DFT results

1. α-TeVO4 (space group P21/c), (001) surface, 6.0 Å film: HSE12 ionization potential 7.14 eV
2. InAl4P4As (space group R3m), (11-20) surface, 5.9 Å film: PBEsol+D3(BJ) ionization potential 5.36 eV
3. KTlSe3 (space group Cmc21), (110) surface, 12.0 Å film: r²SCAN ionization potential 4.87 eV
4. In5P2AsSb2 (space group Imm2), (100) surface, 8.7 Å film: DFT-LDA ionization potential 5.02 eV
5. SiTe$_{2}$ (space group P2$_{1}$/c), sheet, 2 layers: r2SCAN+rVV10 ionization potential 5.30 eV
6. In2Ga4Te5Se, neutral Ga-on-In antisite (next to 1 Ga, 2 Se and 1 Te) in a sheet, 36-atom cell: HSEsol (remark: doubtful) ionization potential 5.60 eV
7. Pt$_{4}$S$_{3}$Se$_{5}$ (space group Cm), sheet, 1 layer: rVV10 (remark: doubtful) ionization potential 5.71 eV
8. Sb2SSeTe (space group C2/m), 2D sheet, 3L: HSE06+D3(BJ) ionization potential 5.04 eV
9. H$_{2}$HgNCl (space group Pmma), sheet, 2 layers: SCAN+rVV10 ionization potential 8.04 eV
10. Ga$_{4}$Se$_{3}$S (space group Pmc2$_{1}$), sheet, 1 layer: rVV10 (remark: doubtful) ionization potential 6.08 eV
11. rock-salt SrPo, (001) face, 16.9 Å film: HSE ionization potential 4.77 eV
12. RbIn$_{4}$I$_{5}$ (space group I4/m), (110) face, 7.7 Å film: DFT-LDA ionization potential 5.26 eV